At the r²SCAN level, Ta2Ni2Pt (P4/mbm) shows a magnitude of e²qQ/h at the Ni site of 22.9 MHz and a highest ν_NQR(Ni) of 11.5 MHz.